Relaxed structures from a DFT study of Re on Ir's site at the 1/2⟨110⟩ 60° dislocation in Ir (Fm-3m)

They can include metastable forms and reference structures, such as a clean host or a free molecule. Learned potentials proposed many of the starting structures, and made any amorphous part.

The defect in the dipole's cell (Ir629Re), relaxed in PBEsol with the first 426 atoms held:
630
Lattice="41.2196 0 -0.6772 1.2199 26.5685 0.7014 0 0 8.1259" pbc="T T T"
Ir 24.336 1.26 -0.314
Ir 26.027 3.374 -0.24
Ir 32.51 5.323 -0.163
Ir 27.737 5.492 -0.171
Ir 22.82 5.698 -0.175
Ir 40.429 3.069 -0.131
Ir 37.247 5.254 -0.142
Ir 34.148 7.5 -0.118
Ir 38.822 7.468 -0.115
Ir 29.502 7.641 -0.119
Ir 24.94 7.872 -0.109
Ir 20.484 8.04 -0.073
Ir 35.735 9.694 -0.085
Ir 40.367 9.702 -0.11
Ir 31.114 9.81 -0.072
Ir 26.536 10.019 -0.053
Ir 16.011 7.983 0.024
Ir 21.998 10.23 -0.01
Ir 28.119 12.183 -0.007
Ir 23.564 12.403 0.025
Ir 17.475 10.246 0.074
Ir 19.005 12.484 0.07
Ir 25.146 14.57 0.064
Ir 15.953 14.682 0.139
Ir 20.551 14.695 0.09
Ir 22.118 16.889 0.12
Ir 12.946 10.178 0.213
Ir 14.444 12.432 0.158
Ir 11.351 14.57 0.23
Ir 23.715 19.074 0.159
Ir 11.497 7.925 0.259
Ir 9.859 12.287 0.304
Ir 23.893 25.694 0.313
Ir 8.376 9.992 0.387
Ir 5.27 12.09 0.448
Ir 6.76 14.384 0.36
Ir 2.274 7.549 0.544
Ir 6.922 7.704 0.468
Ir 3.773 9.811 0.503
Ir 2.463 0.949 0.604
Ir 3.997 3.19 0.607
Ir 0.762 5.301 0.563
Ir 5.506 5.436 0.586
Ir 0.671 11.952 0.553
Ir 7.292 1.122 0.678
Ir 8.803 3.365 0.669
Ir 10.305 5.602 0.677
Ir 12.145 1.304 0.775
Ir 17.028 1.386 0.948
Ir 13.699 3.519 0.879
Ir 21.9 1.357 1.022
Ir 18.641 3.585 1.041
Ir 23.597 3.489 1.104
Ir 15.245 5.711 1.092
Ir 34.88 5.274 1.2
Ir 39.614 5.263 1.228
Ir 30.131 5.398 1.186
Ir 25.317 5.599 1.183
Ir 20.22 5.746 1.175
Ir 36.484 7.469 1.239
Ir 41.159 7.496 1.235
Ir 31.819 7.558 1.235
Ir 27.206 7.746 1.238
Ir 18.258 8.008 1.315
Ir 22.705 7.995 1.259
Ir 33.421 9.737 1.276
Ir 38.051 9.682 1.26
Ir 28.818 9.905 1.289
Ir 24.265 10.141 1.319
Ir 19.733 10.259 1.379
Ir 25.842 12.299 1.363
Ir 21.284 12.469 1.398
Ir 22.851 14.649 1.43
Ir 5.482 23.209 1.39
Ir 6.988 25.452 1.382
Ir 13.752 7.978 1.495
Ir 15.216 10.219 1.49
Ir 16.726 12.467 1.462
Ir 13.652 14.636 1.533
Ir 18.251 14.704 1.465
Ir 24.428 16.827 1.468
Ir 15.171 16.891 1.512
Ir 19.802 16.921 1.481
Ir 12.038 19.034 1.535
Ir 16.707 19.131 1.51
Ir 21.382 19.122 1.511
Ir 8.789 21.141 1.481
Ir 13.537 21.285 1.504
Ir 18.272 21.353 1.531
Ir 10.291 23.387 1.456
Ir 15.081 23.522 1.514
Ir 11.82 25.629 1.454
Ir 12.154 12.372 1.579
Ir 9.054 14.484 1.645
Ir 10.546 16.768 1.584
Ir 7.398 18.868 1.626
Ir 23.007 21.306 1.554
Ir 24.653 23.467 1.613
Ir 19.867 23.557 1.579
Ir 16.652 25.742 1.564
Ir 21.483 25.749 1.647
Ir 9.222 7.81 1.74
Ir 10.664 10.097 1.656
Ir 7.565 12.187 1.735
Ir 5.95 16.577 1.71
Ir 6.079 9.893 1.807
Ir 4.466 14.286 1.794
Ir 1.602 3.119 1.934
Ir 3.131 5.362 1.928
Ir 4.603 7.618 1.871
Ir 1.461 9.747 1.895
Ir 2.972 12.011 1.86
Ir 4.875 1.031 1.997
Ir 6.399 3.274 1.99
Ir 7.892 5.521 1.958
Ir 9.719 1.218 2.072
Ir 11.224 3.461 2.081
Ir 14.583 1.353 2.225
Ir 19.468 1.397 2.347
Ir 16.165 3.555 2.34
Ir 12.782 5.647 2.277
Ir 24.336 1.26 2.395
Ir 21.138 3.581 2.435
Ir 26.027 3.374 2.469
Ir 32.51 5.323 2.546
Ir 27.737 5.492 2.538
Ir 17.706 5.741 2.507
Ir 22.82 5.698 2.534
Ir 40.429 3.069 2.577
Ir 37.247 5.254 2.567
Ir 34.148 7.5 2.59
Ir 38.822 7.468 2.594
Ir 29.502 7.641 2.589
Ir 24.94 7.872 2.6
Ir 20.484 8.04 2.636
Ir 35.735 9.694 2.624
Ir 40.367 9.702 2.598
Ir 31.114 9.81 2.636
Ir 16.011 7.983 2.732
Ir 26.536 10.019 2.656
Ir 21.998 10.23 2.698
Ir 28.119 12.183 2.702
Ir 23.564 12.403 2.733
Ir 4.559 25.355 2.693
Ir 17.475 10.246 2.783
Ir 19.005 12.484 2.778
Ir 25.146 14.57 2.772
Ir 15.953 14.682 2.848
Ir 20.551 14.695 2.799
Ir 17.486 16.921 2.847
Ir 22.118 16.889 2.828
Ir 6.395 21.055 2.807
Ir 11.166 21.22 2.848
Ir 7.888 23.301 2.78
Ir 12.688 23.464 2.837
Ir 9.407 25.544 2.772
Ir 12.946 10.178 2.922
Ir 14.444 12.432 2.867
Ir 11.351 14.57 2.938
Ir 12.857 16.839 2.896
Ir 9.711 18.96 2.923
Ir 14.371 19.093 2.871
Ir 19.045 19.142 2.863
Ir 23.715 19.074 2.867
Ir 15.905 21.333 2.87
Ir 20.639 21.343 2.898
Ir 17.475 23.554 2.904
Ir 14.233 25.7 2.857
Ir 11.497 7.925 2.968
Ir 9.859 12.287 3.013
Ir 8.244 16.68 2.993
Ir 22.258 23.529 2.953
Ir 23.893 25.694 3.022
Ir 19.07 25.762 2.969
Ir 8.376 9.992 3.096
Ir 6.76 14.384 3.069
Ir 5.106 18.754 3.079
Ir 6.922 7.704 3.177
Ir 3.773 9.811 3.212
Ir 5.27 12.09 3.156
Ir 2.463 0.949 3.312
Ir 3.997 3.19 3.316
Ir 0.762 5.301 3.272
Ir 5.506 5.436 3.295
Ir 2.274 7.549 3.253
Ir 0.671 11.952 3.262
Ir 7.292 1.122 3.386
Ir 8.803 3.365 3.377
Ir 10.305 5.602 3.386
Ir 12.145 1.304 3.484
Ir 13.699 3.519 3.587
Ir 17.028 1.386 3.657
Ir 21.9 1.357 3.731
Ir 18.641 3.585 3.749
Ir 23.597 3.489 3.813
Ir 15.245 5.711 3.801
Ir 34.88 5.274 3.908
Ir 39.614 5.263 3.937
Ir 30.131 5.398 3.894
Ir 25.317 5.599 3.892
Ir 20.22 5.746 3.883
Ir 36.484 7.469 3.947
Ir 41.159 7.496 3.944
Ir 31.819 7.558 3.943
Ir 27.206 7.746 3.947
Ir 18.258 8.008 4.023
Ir 22.705 7.995 3.968
Ir 33.421 9.737 3.985
Ir 38.051 9.682 3.968
Ir 28.818 9.905 3.998
Ir 24.265 10.141 4.028
Ir 19.733 10.259 4.088
Ir 25.842 12.299 4.071
Ir 21.284 12.469 4.106
Ir 22.851 14.649 4.139
Ir 5.482 23.209 4.098
Ir 6.988 25.452 4.091
Ir 13.752 7.978 4.203
Ir 15.216 10.219 4.199
Ir 16.726 12.467 4.17
Ir 13.652 14.636 4.241
Ir 18.251 14.704 4.174
Ir 24.428 16.827 4.177
Ir 15.171 16.891 4.221
Ir 19.802 16.921 4.19
Ir 12.038 19.034 4.244
Ir 16.707 19.132 4.218
Ir 21.382 19.122 4.219
Ir 8.789 21.141 4.19
Ir 13.537 21.285 4.213
Ir 18.272 21.353 4.239
Ir 10.291 23.387 4.164
Ir 15.081 23.522 4.222
Ir 11.82 25.629 4.163
Ir 12.154 12.372 4.288
Ir 10.546 16.768 4.292
Ir 7.398 18.868 4.335
Ir 23.007 21.306 4.263
Ir 24.653 23.467 4.322
Ir 19.867 23.557 4.287
Ir 16.652 25.742 4.273
Ir 9.222 7.81 4.449
Ir 10.664 10.097 4.365
Ir 7.565 12.187 4.444
Ir 9.054 14.484 4.353
Ir 5.95 16.577 4.419
Ir 21.483 25.749 4.355
Ir 6.079 9.893 4.516
Ir 4.466 14.286 4.503
Ir 1.602 3.119 4.642
Ir 3.131 5.362 4.637
Ir 4.603 7.618 4.579
Ir 1.461 9.747 4.604
Ir 2.972 12.011 4.569
Ir 4.875 1.031 4.705
Ir 6.399 3.274 4.699
Ir 7.892 5.521 4.667
Ir 9.719 1.218 4.78
Ir 11.224 3.461 4.79
Ir 14.583 1.353 4.933
Ir 16.165 3.555 5.048
Ir 12.782 5.647 4.985
Ir 24.336 1.26 5.103
Ir 19.468 1.397 5.056
Ir 21.138 3.581 5.144
Ir 26.027 3.374 5.178
Ir 27.737 5.492 5.246
Ir 17.706 5.741 5.216
Ir 22.82 5.698 5.243
Ir 40.429 3.069 5.286
Ir 32.51 5.323 5.254
Ir 37.247 5.254 5.275
Ir 34.148 7.5 5.299
Ir 38.822 7.468 5.302
Ir 29.502 7.641 5.298
Ir 24.94 7.872 5.308
Ir 20.484 8.04 5.344
Ir 35.735 9.694 5.333
Ir 40.367 9.702 5.307
Ir 31.114 9.81 5.345
Ir 16.011 7.983 5.441
Ir 26.536 10.019 5.365
Ir 21.998 10.23 5.407
Ir 28.119 12.183 5.411
Ir 23.564 12.403 5.442
Ir 4.559 25.355 5.402
Ir 17.475 10.246 5.492
Ir 19.005 12.484 5.487
Ir 25.146 14.57 5.481
Ir 20.551 14.695 5.508
Ir 22.118 16.889 5.537
Ir 6.395 21.055 5.516
Ir 7.888 23.301 5.489
Ir 12.688 23.464 5.546
Ir 9.407 25.544 5.481
Ir 12.946 10.178 5.63
Ir 14.444 12.432 5.576
Ir 11.351 14.57 5.647
Ir 15.953 14.682 5.556
Ir 12.857 16.839 5.605
Ir 17.486 16.921 5.556
Ir 9.711 18.96 5.631
Ir 14.371 19.093 5.58
Ir 19.045 19.142 5.572
Ir 23.715 19.074 5.576
Ir 11.166 21.22 5.557
Ir 15.905 21.333 5.579
Ir 20.639 21.343 5.607
Ir 17.475 23.554 5.613
Ir 14.233 25.7 5.565
Ir 11.497 7.925 5.676
Ir 9.859 12.287 5.722
Ir 8.244 16.68 5.702
Ir 22.258 23.529 5.662
Ir 23.893 25.694 5.73
Ir 19.07 25.762 5.678
Ir 8.376 9.992 5.804
Ir 6.76 14.384 5.778
Ir 5.106 18.754 5.788
Ir 6.922 7.704 5.885
Ir 3.773 9.811 5.921
Ir 5.27 12.09 5.865
Ir 2.463 0.949 6.021
Ir 3.997 3.19 6.024
Ir 0.762 5.301 5.981
Ir 5.506 5.436 6.003
Ir 2.274 7.549 5.961
Ir 0.671 11.952 5.971
Ir 7.292 1.122 6.095
Ir 8.803 3.365 6.086
Ir 10.305 5.602 6.094
Ir 12.145 1.304 6.192
Ir 13.699 3.519 6.296
Ir 17.028 1.386 6.366
Ir 21.9 1.357 6.439
Ir 23.597 3.489 6.521
Ir 18.641 3.585 6.458
Ir 15.245 5.711 6.509
Ir 34.88 5.274 6.617
Ir 39.614 5.263 6.645
Ir 30.131 5.398 6.603
Ir 25.317 5.599 6.6
Ir 20.22 5.746 6.592
Ir 36.484 7.469 6.656
Ir 41.159 7.496 6.652
Ir 31.819 7.558 6.652
Ir 27.206 7.746 6.655
Ir 18.258 8.008 6.732
Ir 22.705 7.995 6.677
Ir 33.421 9.737 6.694
Ir 38.051 9.682 6.677
Ir 28.818 9.905 6.707
Ir 24.265 10.141 6.737
Ir 19.733 10.259 6.796
Ir 25.842 12.299 6.78
Ir 21.284 12.469 6.815
Ir 22.851 14.649 6.848
Ir 5.482 23.209 6.807
Ir 6.988 25.452 6.799
Ir 13.752 7.978 6.912
Ir 15.216 10.219 6.908
Ir 16.726 12.467 6.879
Ir 18.251 14.704 6.882
Ir 24.428 16.827 6.886
Ir 15.171 16.891 6.929
Ir 19.802 16.921 6.899
Ir 16.707 19.132 6.927
Ir 21.382 19.122 6.928
Ir 8.789 21.141 6.899
Ir 13.537 21.285 6.922
Ir 18.272 21.353 6.948
Ir 10.291 23.387 6.873
Ir 15.081 23.522 6.931
Ir 11.82 25.629 6.871
Ir 12.154 12.372 6.997
Ir 13.652 14.636 6.95
Ir 10.546 16.768 7.001
Ir 7.398 18.868 7.043
Ir 12.038 19.034 6.952
Ir 23.007 21.306 6.971
Ir 24.653 23.467 7.03
Ir 19.867 23.557 6.996
Ir 16.652 25.742 6.982
Ir 10.664 10.097 7.074
Ir 9.054 14.484 7.062
Ir 5.95 16.577 7.128
Ir 21.483 25.749 7.064
Ir 9.222 7.81 7.158
Ir 6.079 9.893 7.224
Ir 7.565 12.187 7.153
Ir 4.466 14.286 7.211
Ir 3.131 5.362 7.346
Ir 4.603 7.618 7.288
Ir 1.461 9.747 7.313
Ir 2.972 12.011 7.277
Ir 4.875 1.031 7.414
Ir 1.602 3.119 7.351
Ir 6.399 3.274 7.407
Ir 7.892 5.521 7.376
Ir 9.719 1.218 7.489
Ir 11.224 3.461 7.498
Ir 14.583 1.353 7.642
Ir 12.782 5.647 7.694
Ir 19.468 1.397 7.765
Ir 16.165 3.555 7.757
Ir 21.138 3.581 7.852
Ir 17.706 5.741 7.925
Ir 4.559 25.355 8.11
Ir 6.395 21.055 8.225
Ir 7.888 23.301 8.198
Ir 9.407 25.544 8.19
Ir 12.857 16.839 8.313
Ir 17.486 16.921 8.265
Ir 9.711 18.96 8.34
Ir 14.371 19.093 8.289
Ir 19.045 19.142 8.28
Ir 11.166 21.22 8.266
Ir 15.905 21.333 8.287
Ir 20.639 21.343 8.316
Ir 12.688 23.464 8.254
Ir 17.475 23.554 8.321
Ir 14.233 25.7 8.274
Ir 8.244 16.68 8.411
Ir 22.258 23.529 8.371
Ir 19.07 25.762 8.387
Ir 5.106 18.754 8.497
Ir 34.022 0.873 -0.262
Ir 29.193 1.037 -0.292
Ir 38.855 0.859 -0.189
Ir 35.644 3.057 -0.193
Ir 30.855 3.169 -0.223
Ir 37.292 11.903 -0.064
Ir 38.822 14.136 -0.054
Ir 40.335 16.383 -0.075
Ir 41.8 18.628 -0.055
Ir 32.693 11.983 -0.032
Ir 34.264 14.157 0.003
Ir 29.707 14.348 0.036
Ir 35.818 16.358 0.026
Ir 31.284 16.504 0.081
Ir 26.726 16.74 0.108
Ir 32.852 18.641 0.142
Ir 37.287 18.617 0.1
Ir 28.339 18.901 0.158
Re 35.289 20.855 0.216
Ir 30.198 21.044 0.211
Ir 25.382 21.24 0.206
Ir 40.234 20.884 0.272
Ir 36.801 23.003 0.329
Ir 31.908 23.149 0.285
Ir 27.058 23.378 0.269
Ir 28.735 25.495 0.338
Ir 3.663 16.477 0.445
Ir 38.491 25.233 0.433
Ir 33.604 25.274 0.366
Ir 2.171 14.211 0.516
Ir 41.778 23.072 0.469
Ir 36.433 0.848 1.121
Ir 31.611 0.941 1.073
Ir 26.767 1.149 1.052
Ir 33.252 3.098 1.143
Ir 28.448 3.263 1.122
Ir 38.035 3.05 1.188
Ir 34.992 11.924 1.308
Ir 39.59 11.915 1.265
Ir 30.4 12.072 1.334
Ir 36.544 14.127 1.332
Ir 41.102 14.162 1.254
Ir 38.075 16.365 1.335
Ir 3.974 20.986 1.34
Ir 2.13 25.278 1.272
Ir 31.984 14.234 1.375
Ir 27.43 14.465 1.405
Ir 33.554 16.399 1.412
Ir 39.538 18.627 1.401
Ir 29.011 16.63 1.452
Ir 35.063 18.588 1.49
Ir 30.613 18.782 1.508
Ir 26.035 19 1.513
Ir 32.693 20.935 1.564
Ir 37.744 20.867 1.581
Ir 27.774 21.151 1.562
Ir 34.366 23.028 1.642
Ir 29.48 23.269 1.629
Ir 39.316 23.035 1.738
Ir 36.034 25.221 1.743
Ir 31.169 25.379 1.703
Ir 26.31 25.604 1.682
Ir 40.91 25.239 1.849
Ir 0.051 0.888 1.906
Ir 1.383 16.411 1.885
Ir 2.837 18.653 1.851
Ir 34.022 0.875 2.446
Ir 29.191 1.037 2.416
Ir 1.485 20.936 2.428
Ir 38.851 0.856 2.52
Ir 35.644 3.059 2.516
Ir 30.856 3.166 2.487
Ir 37.291 11.904 2.645
Ir 40.337 16.382 2.633
Ir 32.692 11.981 2.676
Ir 38.823 14.136 2.654
Ir 34.263 14.154 2.712
Ir 29.708 14.348 2.745
Ir 35.821 16.342 2.738
Ir 41.801 18.625 2.651
Ir 3.05 23.117 2.664
Ir 31.284 16.505 2.79
Ir 26.726 16.74 2.816
Ir 37.298 18.582 2.805
Ir 32.85 18.641 2.852
Ir 28.337 18.901 2.866
Ir 35.253 20.87 2.897
Ir 30.168 21.045 2.924
Ir 25.385 21.241 2.915
Ir 40.267 20.884 2.989
Ir 31.911 23.148 2.993
Ir 27.059 23.379 2.977
Ir 28.736 25.495 3.046
Ir 36.846 23.025 3.053
Ir 38.468 25.216 3.136
Ir 33.595 25.288 3.081
Ir 2.171 14.211 3.224
Ir 3.663 16.477 3.153
Ir 41.794 23.075 3.181
Ir 36.433 0.848 3.829
Ir 31.61 0.941 3.784
Ir 26.768 1.148 3.761
Ir 28.447 3.264 3.831
Ir 38.035 3.049 3.896
Ir 33.252 3.098 3.852
Ir 34.991 11.923 4.017
Ir 39.59 11.917 3.974
Ir 30.4 12.072 4.043
Ir 36.545 14.122 4.042
Ir 41.102 14.162 3.963
Ir 38.081 16.359 4.046
Ir 3.969 20.986 4.048
Ir 2.136 25.281 3.98
Ir 31.984 14.235 4.084
Ir 27.43 14.465 4.114
Ir 33.554 16.401 4.121
Ir 39.542 18.626 4.109
Ir 29.011 16.63 4.16
Ir 35.074 18.583 4.192
Ir 30.612 18.784 4.217
Ir 26.033 18.999 4.222
Ir 32.647 20.931 4.277
Ir 37.792 20.86 4.292
Ir 27.768 21.151 4.273
Ir 29.475 23.272 4.339
Ir 34.347 23.045 4.362
Ir 39.326 23.042 4.449
Ir 36.025 25.221 4.45
Ir 31.166 25.377 4.412
Ir 26.311 25.603 4.391
Ir 0.051 0.888 4.614
Ir 1.384 16.411 4.594
Ir 2.838 18.652 4.559
Ir 40.915 25.243 4.556
Ir 29.192 1.038 5.126
Ir 1.499 20.937 5.143
Ir 34.022 0.874 5.156
Ir 38.852 0.857 5.228
Ir 35.644 3.058 5.224
Ir 30.856 3.167 5.193
Ir 40.338 16.381 5.343
Ir 37.291 11.904 5.353
Ir 32.692 11.981 5.385
Ir 38.823 14.135 5.364
Ir 34.263 14.155 5.42
Ir 35.822 16.345 5.437
Ir 41.802 18.625 5.361
Ir 3.049 23.121 5.373
Ir 29.708 14.349 5.453
Ir 31.284 16.505 5.498
Ir 26.726 16.74 5.525
Ir 37.299 18.585 5.509
Ir 32.851 18.641 5.559
Ir 28.336 18.902 5.576
Ir 30.167 21.043 5.624
Ir 25.385 21.24 5.623
Ir 35.255 20.886 5.667
Ir 40.265 20.883 5.682
Ir 36.851 23.035 5.742
Ir 31.908 23.145 5.704
Ir 27.059 23.379 5.687
Ir 38.471 25.22 5.847
Ir 33.592 25.287 5.779
Ir 28.736 25.495 5.756
Ir 2.171 14.212 5.933
Ir 3.663 16.477 5.862
Ir 41.786 23.077 5.887
Ir 36.433 0.848 6.537
Ir 31.611 0.94 6.494
Ir 26.767 1.149 6.47
Ir 28.448 3.263 6.539
Ir 38.035 3.05 6.605
Ir 33.252 3.098 6.561
Ir 34.992 11.924 6.726
Ir 39.59 11.914 6.683
Ir 41.102 14.162 6.672
Ir 2.135 25.281 6.69
Ir 30.4 12.071 6.751
Ir 36.544 14.127 6.752
Ir 31.983 14.235 6.792
Ir 27.43 14.466 6.823
Ir 33.554 16.399 6.831
Ir 38.077 16.364 6.755
Ir 39.536 18.636 6.823
Ir 3.965 20.986 6.755
Ir 29.012 16.63 6.868
Ir 35.069 18.583 6.889
Ir 30.613 18.783 6.925
Ir 26.035 19 6.931
Ir 32.699 20.938 6.989
Ir 37.743 20.878 7.005
Ir 27.773 21.151 6.984
Ir 29.479 23.268 7.049
Ir 34.374 23.029 7.089
Ir 31.169 25.379 7.121
Ir 26.311 25.604 7.099
Ir 39.317 23.042 7.158
Ir 36.037 25.223 7.161
Ir 0.052 0.889 7.322
Ir 1.383 16.411 7.304
Ir 2.837 18.653 7.269
Ir 40.912 25.242 7.264
Ir 1.478 20.938 7.847
Ir 3.046 23.116 8.083
